Computed values

indium gallium zinc oxide (space group P2/m, no. 10), tungsten substitutional on indium, cation-ordered cell, minimum-energy defect configuration for every charge state by r2SCAN (remark: the supercell may bias an open shell's anisotropy; not checked against measurements) -> lowest eigenvalue of the elastic dipole tensor in charge state +1, with the Fermi level at the VBM (positive for lattice expansion) -5.0 eV, intermediate principal value of the force dipole tensor (elastic dipole, positive for dilation of the crystal) in the +1 charge state, E$_F$ at the valence band top -0.8 eV, maximum eigenvalue of the elastic dipole tensor P$_{ij}$ for q = +1 and E$_F$ = E$_{VBM}$ (positive = expansive) 2.7 eV
alpha-Al2O3 (space group R-3c), Bi on Al's site, in its lowest form at each charge by r2SCAN (remark: the supercell may bias an open shell's anisotropy; not checked against measurements) -> lowest eigenvalue of the elastic dipole tensor in charge state +1, with the Fermi level at the VBM (positive for lattice expansion) 23.8 eV, intermediate principal value of the force dipole tensor (elastic dipole, positive for dilation of the crystal) in the +1 charge state, E$_F$ at the valence band top 24.4 eV, maximum eigenvalue of the elastic dipole tensor P$_{ij}$ for q = +1 and E$_F$ = E$_{VBM}$ (positive = expansive) 24.4 eV